Calculated properties

Within HSE06 hybrid DFT, hydrogen interstitial near the heterointerface of an amorphous HfO₂ film on amorphous Al₂O₃ (z = 4.5 Å into a-HfO₂ (z = 0 at interface 2), nearest bonded atoms 1 O at q = +1 and 2 Hf at q = -1) (remark: one site in one model; shallow levels aren't counted) is found to have a q(EF = E_VBM), a-HfO₂ of 1 e and a q(EF = E_CBM), a-HfO₂ of -1 e. Within HSE06 on r2SCAN geometries, an O atom (bonded to 2 In and 1 Zn; 3.24 Å from the defect) at interstitial H (charge -1; as H on metal; nearest metals Zn at 1.6 Å, In at 2.1 Å, Ga at 2.3 Å, Ga at 2.9 Å and Ga at 3.0 Å) in amorphous InGaZnO4 (cooled at 270 K/ps) (remark: such values missed their lab check; a learned potential made the glass; usually not the lowest form at this charge) is found to have a ¹⁷O NMR quadrupolar coupling parameter C_Q of 4.70 MHz.